Calculated properties

crystal & system & method & remark & result \\
\hline
reaction SiH4* → SiH3* + H* on Si-terminated MnP-type RhSi(011) (axes b < a < c) precovered with 4.4 PF3 per nm² & 1.58 nm² of surface per periodic cell & harmonic transition-state theory on optB88-vdW//rev-vdW-DF2 & the same calculation in rev-vdW-DF2 missed its lab check on clean surfaces' barriers; an adsorbed state may be short-lived; it may split as it lands; no saddle was found on the path & log10(k1/s⁻¹), forward step, T = 200 °C 10.5; log10(k1/s⁻¹), forward step, T = 300 °C 10.7; log10(k1/s⁻¹), forward step, T = 400 °C 10.9 \\
reaction Rh(EtCp)(cod)* → Rh(cyclo[CCH2CH2CHCHCH2CH2CH])(EtCp)* + H* on Rh(211) precovered with 11.2 H per nm² & 1.78 nm² cell, cod: 1,5-cyclooctadiene & harmonic transition-state theory on r²SCAN+rVV10//rev-vdW-DF2 & the same calculation in rev-vdW-DF2 missed its lab check on clean surfaces' barriers; an adsorbate's ring lies on the surface, and has nearly left its metal; the barrier may be too high, as the path starts above the reactants' lowest state; the slab's lower magnetic state isn't used; may be too fast, as any rise to the separated fragments isn't counted & log10(k1/s⁻¹), forward step, T = 200 °C 7.3; log10(k1/s⁻¹), forward step, T = 300 °C 8.3; log10(k1/s⁻¹), forward step, T = 400 °C 8.9 \\
the reaction Zr(C2H5)CpCl2* → ZrCpCl2* + C2H5* on Al-terminated D023-ZrAl3(110) & - & harmonic transition-state theory on optB88-vdW//rev-vdW-DF2 & the same calculation in rev-vdW-DF2 missed its lab check on barriers; a bond is so stretched that an adsorbate may be little more than its pieces & log10(k1/s⁻¹), forward step, T = 200 °C 12.5; log10(k1/s⁻¹), forward step, T = 300 °C 12.5; log10(k1/s⁻¹), forward step, T = 400 °C 12.5 \\
the reaction MoNBr2* → MoBr2* + N* on Mo/N-terminated β-Mo2N(001) & - & harmonic transition-state theory on optB88-vdW//rev-vdW-DF2 & the same calculation in rev-vdW-DF2 missed its lab check on barriers; a lower path, on which other bonds change too, may exist; a much lower path may exist & log10(k1/s⁻¹), forward step, T = 200 °C 0.1; log10(k1/s⁻¹), forward step, T = 300 °C 2.4; log10(k1/s⁻¹), forward step, T = 400 °C 4.0; base-10 logarithm of the per-site reverse rate constant in s⁻¹ at 300 °C and unit coverages 1.1 \\
reaction Al(C2H5)2(Cp)* → Al(C2H5)2* + (Cp)* on Al/Ni-terminated NiAl(110) & - & harmonic transition-state theory on rev-vdW-DF2 & this method missed its lab check on barriers; an adsorbate's ring lies on the surface, and has nearly left its metal; no saddle was found on the path & log10(k1/s⁻¹), forward step, T = 200 °C 11.9; log10(k1/s⁻¹), forward step, T = 300 °C 12.2; log10(k1/s⁻¹), forward step, T = 400 °C 12.5 \\
reaction Zr(CH3O)(MeCp)2(CH3)* → Zr(cyclo[C(CH2)CHCHCHCH])(CH3O)(MeCp)(CH3)* + H* on Si-terminated ZrSi2(021) (axes c < a < b) & - & harmonic transition-state theory on optB88-vdW//rev-vdW-DF2 & the same calculation in rev-vdW-DF2 missed its lab check on barriers & log10(k1/s⁻¹), forward step, T = 200 °C -1.2; log10(k1/s⁻¹), forward step, T = 300 °C 1.2; log10(k1/s⁻¹), forward step, T = 400 °C 2.9; base-10 logarithm of the per-site reverse rate constant in s⁻¹ at 300 °C and unit coverages -0.9; log10 of the reactive sticking probability at 300 °C -5.7 \\
dissociation of H from adsorbed BH2OC(CH3)(CHC(CH3)(O)), leaving BHOC(CH3)(CHC(CH3)(O))* with H* also adsorbed, at Ru(10-11) & - & harmonic transition-state theory on rev-vdW-DF2 & this method missed its lab check on barriers; a lower, chelated state may have been missed; further bonds break past the saddle & log10(k1/s⁻¹), forward step, T = 200 °C 13.0; log10(k1/s⁻¹), forward step, T = 300 °C 13.1; log10(k1/s⁻¹), forward step, T = 400 °C 13.1 \\
reaction AlH3(N(CH3)3)* → AlH3* + N(CH3)3* on Al-terminated θ-CuAl2(001) precovered with 21.9 Cu per nm² & 1.46 nm² of surface per periodic cell & harmonic transition-state theory on RPBE//rev-vdW-DF2 & the surface itself rearranges; the layer rearranges into a lower form than its reference; an adsorbed state may be short-lived; it may split as it lands; the layer has a lower arrangement that the search missed; counts from the reactant's rearranged layer; the layer is metastable; may be too fast, as any rise to the separated fragments isn't counted & log10(k1/s⁻¹), forward step, T = 200 °C 5.8; log10(k1/s⁻¹), forward step, T = 300 °C 7.1; log10(k1/s⁻¹), forward step, T = 400 °C 8.0 \\
decomposition of Al(CH3)2Cl* to Al(CH3)2* + Cl* over aluminum-terminated Al3Ta(110) with preadsorbed bromine (7.2 atoms/nm²) & 1.4 nm² of surface per periodic cell & harmonic transition-state theory on optB88-vdW//rev-vdW-DF2 & the same calculation in rev-vdW-DF2 missed its lab check on clean surfaces' barriers; the surface itself rearranges; the layer rearranges into a lower form than its reference; the layer has a lower arrangement that the search missed; counts from the reactant's rearranged layer; may include a further rebuilding of the surface; may be too fast, as any rise to the separated fragments isn't counted & log10(k1/s⁻¹), forward step, T = 200 °C 6.5; log10(k1/s⁻¹), forward step, T = 300 °C 7.6; log10(k1/s⁻¹), forward step, T = 400 °C 8.4 \\
surface decomposition of SiBrCl* to SiCl* + Br* on the Si termination of Mo5Si3(110) & - & harmonic transition-state theory on RPBE//rev-vdW-DF2 & - & log10(k1/s⁻¹), forward step, T = 200 °C 5.8; log10(k1/s⁻¹), forward step, T = 300 °C 7.0; log10(k1/s⁻¹), forward step, T = 400 °C 7.9; base-10 logarithm of the per-site reverse rate constant in s⁻¹ at 300 °C and unit coverages 3.9 \\
SiI2CH3(a) → SiICH3(a) + I(a) step on the C49-TiSi2(021) slab terminated by Si (bulk cell with a < c < b) & - & harmonic transition-state theory on optB88-vdW//rev-vdW-DF2 & the same calculation in rev-vdW-DF2 missed its lab check on barriers; the surface itself rearranges & log10(k1/s⁻¹), forward step, T = 200 °C 10.1; log10(k1/s⁻¹), forward step, T = 300 °C 10.6; log10(k1/s⁻¹), forward step, T = 400 °C 10.9; base-10 logarithm of the per-site reverse rate constant in s⁻¹ at 300 °C and unit coverages 4.6 \\
reaction Hf(NH2)CpCl3* → Hf(NH2)CpCl2* + Cl* on Hf/N-terminated HfN(100) & - & harmonic transition-state theory on r²SCAN+rVV10//rev-vdW-DF2 & the same calculation in rev-vdW-DF2 missed its lab check on barriers & log10(k1/s⁻¹), forward step, T = 200 °C 7.5; log10(k1/s⁻¹), forward step, T = 300 °C 8.3; log10(k1/s⁻¹), forward step, T = 400 °C 8.9; base-10 logarithm of the per-site reverse rate constant in s⁻¹ at 300 °C and unit coverages 2.0 \\
the reaction PtF6* → PtF5* + F* on Si-terminated PtSi(011) (axes b < a < c) precovered with 5.1 F per nm² & 1.58 nm² cell & harmonic transition-state theory on RPBE//rev-vdW-DF2 & the surface itself rearranges; an adsorbed state may be short-lived; the barrier may be too high, as the path starts above the reactants' lowest state; the layer rearranges into a higher form than its reference, and a lower one may exist; a lower path, on which other bonds change too, may exist; may be too fast, as any rise to the separated fragments isn't counted; further bonds break past the saddle & log10(k1/s⁻¹), forward step, T = 200 °C 9.7; log10(k1/s⁻¹), forward step, T = 300 °C 10.3; log10(k1/s⁻¹), forward step, T = 400 °C 10.7 \\
H2* + Br* ⟶ HBr* + H* over the Si termination of HfSi(210) (axes b < c < a) & - & harmonic transition-state theory on r²SCAN+rVV10//rev-vdW-DF2 & the same calculation in rev-vdW-DF2 missed its lab check on barriers; probably too high; no saddle, and the path may rise further & log10 of the forward rate constant in site⁻¹ s⁻¹ at 200 °C and unit coverages -8.2; log10 of the forward rate constant in site⁻¹ s⁻¹ at 300 °C and unit coverages -4.3; log10 of the forward rate constant in site⁻¹ s⁻¹ at 400 °C and unit coverages -1.6; base-10 logarithm of the per-site reverse rate constant in s⁻¹ at 300 °C and unit coverages 8.0 \\
reaction Mo((CH3)3CN)2(N(CH3)2)2* → Mo((CH3)3CN)2(CH3NCH2)(N(CH3)2)* + H* on Si-terminated Mo3Si(110) & - & harmonic transition-state theory on r²SCAN+rVV10//rev-vdW-DF2 & the same calculation in rev-vdW-DF2 missed its lab check on barriers & log10(k1/s⁻¹), forward step, T = 200 °C 3.0; log10(k1/s⁻¹), forward step, T = 300 °C 4.7; log10(k1/s⁻¹), forward step, T = 400 °C 6.0 \\
SiH4* ⟶ SiH3* + H* on a 7.6 nm⁻² Si-precovered, Si-terminated IrSi(011) surface (b < a < c) & 1.57 nm² of surface per periodic cell & harmonic transition-state theory on r²SCAN+rVV10//rev-vdW-DF2 & the same calculation in rev-vdW-DF2 missed its lab check on clean surfaces' barriers & log10(k1/s⁻¹), forward step, T = 200 °C 9.5; log10(k1/s⁻¹), forward step, T = 300 °C 9.7; log10(k1/s⁻¹), forward step, T = 400 °C 9.9; base-10 logarithm of the per-site reverse rate constant in s⁻¹ at 300 °C and unit coverages 1.0; log10 of the reactive sticking probability at 300 °C -1.5 \\
elementary step BF2* + * → BF* + F* on Ir(100) & - & harmonic transition-state theory on RPBE//rev-vdW-DF2 & - & log10(k1/s⁻¹), forward step, T = 200 °C 2.2; log10(k1/s⁻¹), forward step, T = 300 °C 3.9; log10(k1/s⁻¹), forward step, T = 400 °C 5.1; base-10 logarithm of the per-site reverse rate constant in s⁻¹ at 300 °C and unit coverages 7.2 \\
scission of Mo(CO)6* into Mo(CO)5* and CO* on Si-terminated MoSi2 (112) in its tetragonal form, precovered with 3.6 N(CH3)2 per nm² & 1.65 nm² of surface per periodic cell & harmonic transition-state theory on rev-vdW-DF2 & this method missed its lab check on clean surfaces' barriers; may be too fast, as any rise to the separated fragments isn't counted & log10(k1/s⁻¹), forward step, T = 200 °C -7.0; log10(k1/s⁻¹), forward step, T = 300 °C -4.2; log10(k1/s⁻¹), forward step, T = 400 °C -2.2; log10 of the reactive sticking coefficient at 300 °C, neglecting site blocking by the layer -17.7 \\
reaction Co(Me-amd)2* → Co(CH3NC(CH2)NCH3)(Me-amd)* + H* on Si-terminated CoSi2(111) precovered with 8.1 H per nm² & 1.49 nm² cell, Me-amd: N,N'-dimethylacetamidinate & harmonic transition-state theory on RPBE//rev-vdW-DF2 & it may split as it lands; the layer has a lower arrangement that the search missed; may be too fast, as any rise to the separated fragments isn't counted & log10(k1/s⁻¹), forward step, T = 200 °C -4.6; log10(k1/s⁻¹), forward step, T = 300 °C -1.8; log10(k1/s⁻¹), forward step, T = 400 °C 0.2 \\
the reaction NiCl2* + Si* → NiCl* + SiCl* on Ni/Si-terminated NiSi(010) (axes b < a < c) & - & harmonic transition-state theory on r²SCAN+rVV10//rev-vdW-DF2 & the same calculation in rev-vdW-DF2 missed its lab check on barriers; the barrier may be too low, as DFT didn't follow the whole path & log10 of the forward rate constant in site⁻¹ s⁻¹ at 200 °C and unit coverages 7.7; log10 of the forward rate constant in site⁻¹ s⁻¹ at 300 °C and unit coverages 8.6; log10 of the forward rate constant in site⁻¹ s⁻¹ at 400 °C and unit coverages 9.2; base-10 logarithm of the per-site reverse rate constant in s⁻¹ at 300 °C and unit coverages 3.8 \\
surface step Pt(CH3)F5* + H* → PtF5* + CH4* on the (111) face of platinum & - & harmonic transition-state theory on r²SCAN+rVV10//rev-vdW-DF2 & the same calculation in rev-vdW-DF2 missed its lab check on barriers; the saddle is only one stage's, and another may be higher; DFT didn't follow the whole path & log10 of the forward rate constant in site⁻¹ s⁻¹ at 200 °C and unit coverages -7.9; log10 of the forward rate constant in site⁻¹ s⁻¹ at 300 °C and unit coverages -4.4; log10 of the forward rate constant in site⁻¹ s⁻¹ at 400 °C and unit coverages -1.9; base-10 logarithm of the per-site reverse rate constant in s⁻¹ at 300 °C and unit coverages -3.3 \\
Al(CH3CH(CH2)CH3)3* → Al(CH3CH(CH2)CH3)2* + CH3CH(CH2)CH3* on the mixed Al/Sc-terminated (111) surface of Al3Sc with 6.9 Cl/nm² preadsorbed & 2.03 nm² of surface per periodic cell & harmonic transition-state theory on r²SCAN+rVV10//rev-vdW-DF2 & the same calculation in rev-vdW-DF2 missed its lab check on clean surfaces' barriers; the layer rearranges into a higher form than its reference, and a lower one may exist; may be too fast, as any rise to the separated fragments isn't counted & log10(k1/s⁻¹), forward step, T = 200 °C 2.8; log10(k1/s⁻¹), forward step, T = 300 °C 4.5; log10(k1/s⁻¹), forward step, T = 400 °C 5.8 \\
reaction Al(acac)I2* → AlI2* + acac* on Al/Cu-terminated η2-CuAl(001) (axes b < c < a) & acac: acetylacetonate & harmonic transition-state theory on r²SCAN+rVV10//rev-vdW-DF2 & the same calculation in rev-vdW-DF2 missed its lab check on barriers & log10(k1/s⁻¹), forward step, T = 200 °C 5.3; log10(k1/s⁻¹), forward step, T = 300 °C 7.1; log10(k1/s⁻¹), forward step, T = 400 °C 8.3; base-10 logarithm of the per-site reverse rate constant in s⁻¹ at 300 °C and unit coverages 9.8; log10 of the reactive sticking probability at 300 °C 0.0 \\
elementary step Mo(C6H6)(CO)3* → Mo(CO)3* + C6H6* over Mo(110) in the presence of 9.1 preadsorbed NH species per nm² & 1.75 nm² of surface per periodic cell & harmonic transition-state theory on optB88-vdW//rev-vdW-DF2 & the same calculation in rev-vdW-DF2 missed its lab check on clean surfaces' barriers; the layer rearranges into a lower form than its reference; counts from the reactant's rearranged layer; the top may be too high, as its layer is in a higher form than the reactant's; only an estimate, as no saddle converged; may be too fast, as any rise to the separated fragments isn't counted & log10(k1/s⁻¹), forward step, T = 200 °C -7.5; log10(k1/s⁻¹), forward step, T = 300 °C -3.7; log10(k1/s⁻¹), forward step, T = 400 °C -0.9 \\
reaction Sc(CH3NCH2)(N(CH3)2)* → Sc(N(CH3)2)* + CH3NCH2* on Sc/Si-terminated ScSi(010) (axes c < a < b) & - & harmonic transition-state theory on rev-vdW-DF2 & this method missed its lab check on barriers & log10(k1/s⁻¹), forward step, T = 200 °C -8.5; log10(k1/s⁻¹), forward step, T = 300 °C -4.7; log10(k1/s⁻¹), forward step, T = 400 °C -2.0; base-10 logarithm of the per-site reverse rate constant in s⁻¹ at 300 °C and unit coverages 9.2 \\
the reaction Ti(C6H6)2* → Ti(C6H6)* + C6H6* on Si/Ti-terminated Ti5Si3(0001) & - & harmonic transition-state theory on RPBE//rev-vdW-DF2 & - & log10(k1/s⁻¹), forward step, T = 200 °C 5.4; log10(k1/s⁻¹), forward step, T = 300 °C 6.7; log10(k1/s⁻¹), forward step, T = 400 °C 7.7; log10 of the reactive sticking probability at 300 °C -7.8 \\
bond-breaking step that turns adsorbed Ru(C2H5)F4 into adsorbed Ru(C2H4)F4 plus hydrogen adatom on Al/Ru-terminated RuAl(110) & - & harmonic transition-state theory on optB88-vdW//rev-vdW-DF2 & the same calculation in rev-vdW-DF2 missed its lab check on barriers & log10(k1/s⁻¹), forward step, T = 200 °C 2.8; log10(k1/s⁻¹), forward step, T = 300 °C 4.5; log10(k1/s⁻¹), forward step, T = 400 °C 5.7; base-10 logarithm of the per-site reverse rate constant in s⁻¹ at 300 °C and unit coverages 0.9 \\
reaction Al(CH3)2Cl* + NiCl2* → Al(CH3)2Cl2* + NiCl* on the Al-terminated Ni2Al3(10-11) surface & - & harmonic transition-state theory on r²SCAN+rVV10//rev-vdW-DF2 & the same calculation in rev-vdW-DF2 missed its lab check on barriers; a lower path, on which other bonds change too, may exist & log10 of the forward rate constant in site⁻¹ s⁻¹ at 200 °C and unit coverages 2.0; log10 of the forward rate constant in site⁻¹ s⁻¹ at 300 °C and unit coverages 3.9; log10 of the forward rate constant in site⁻¹ s⁻¹ at 400 °C and unit coverages 5.2; base-10 logarithm of the per-site reverse rate constant in s⁻¹ at 300 °C and unit coverages 4.7 \\
decomposition of SiH4* to SiH3* + H* over silicon-terminated TaSi2(10-12) with preadsorbed chlorine (9.2 atoms/nm²) & 1.53 nm² of surface per periodic cell & harmonic transition-state theory on r²SCAN+rVV10//rev-vdW-DF2 & the same calculation in rev-vdW-DF2 missed its lab check on clean surfaces' barriers; the surface itself rearranges; an adsorbed state may be short-lived; the layer has a lower arrangement that the search missed; the layer rearranges into a higher form than its reference, and a lower one may exist; may include a further rebuilding of the surface; the layer is metastable & log10(k1/s⁻¹), forward step, T = 200 °C 0.5; log10(k1/s⁻¹), forward step, T = 300 °C 2.0; log10(k1/s⁻¹), forward step, T = 400 °C 3.1 \\